Computed values

Task: estimate the r²SCAN result for MnCo3Ga4 (P4/mmm, no. 123).
Answer: formation energy -0.18 eV per atom